Q: What does G0W0 from r2SCAN, before the exciton give for CNOF5 in #1?
A: The calculated band gap by G0W0, before the exciton is 9.37 eV.

Task: estimate the G0W0 from r2SCAN, before the exciton result for CsMoAsO6 in #46.
Answer: calculated band gap by G0W0, before the exciton 3.80 eV

Task: estimate the G0W0 from r2SCAN, before the exciton result for Sc2Ge2O7 in #227.
Answer: calculated band gap by G0W0, before the exciton 6.44 eV

Task: estimate the G0W0 from r2SCAN, before the exciton result for CsNa2PS4 in #121.
Answer: calculated band gap by G0W0, before the exciton 4.97 eV

Task: estimate the G0W0 from r2SCAN, before the exciton result for rhombohedral CsGeCl3 in R3m.
Answer: calculated band gap by G0W0, before the exciton 3.37 eV

Task: estimate the G0W0 from r2SCAN, before the exciton result for Sc2MoO6 in #162.
Answer: calculated band gap by G0W0, before the exciton 3.01 eV